Simulation summary

HfSe [P63/mmc] | LDA | electronic density of states near the Fermi level (within about 0.2 eV) 0.272 states/eV per atom | avg. Fermi velocity vF 5.071 10⁵ m/s
WMo₂Te₆ [C2/m], -1.2% biaxial strain in the (001) plane | r2SCAN+rVV10 | lattice constant a 14.50 angstrom | unit-cell parameter b 3.470 angstrom | c lattice constant 10.74 angstrom | mass density 8.288 g/cm³ | average nearest-neighbour interatomic distance 2.675 angstrom | smallest first-neighbour distance of molybdenum 2.591 angstrom
C₁₆H₁₀O₄S₁₀ [P1̄], at 2 GPa | r2SCAN+D3(BJ) | first-shell C bond distance (max.) 1.490 angstrom | dilatation ΔV/V -10.62 %
FeGaO4 [I41md], -0.8% biaxial strain in the (001) plane | GGA-PBEsol | electronic density of states near the Fermi level (within about 0.4 eV) 0.339 states/eV per atom | max. atomic spin moment ms 1.990 Bohr magnetons | E(ε) − E(0) 1.353 meV/atom | half-trace of the in-plane stress tensor (compression negative) -2.918 GPa